DFT results

We ran transition-state theory on r2SCAN+rVV10 on the reaction O-H* + SiH2Cl2 → O-SiH2Cl* + HCl (first ligand exchange) on Si(100)-(2×1) with one Si–OH and one Si–H on every dimer (same-side OH ordering along the row) (computational cell spanning 1.18 nm^2) (remark: this method missed its lab check on barriers) and found that its lg(r/s⁻¹) per vacant site for reaction from the gas phase at 100 °C and 1 Torr is -0.4, its lg(r/s⁻¹) per vacant site for reaction from the gas phase at 200 °C and 1 Torr is -0.3, its lg(r/s⁻¹) per vacant site for reaction from the gas phase at 300 °C and 1 Torr is -0.2, its lg(r/s⁻¹) per vacant site for reaction from the gas phase at 400 °C and 1 Torr is -0.1, its lg(k/s⁻¹) for passage over the barrier from the adsorbed state at 100 °C is 5.8 and its lg(k/s⁻¹) for passage over the barrier from the adsorbed state at 200 °C is 7.0.